DFT-LDA run on MgCd2ZnSe4 (space group P-42m) (remark: without LO-TO splitting) finished: highest Γ-point phonon frequency = 299 cm-1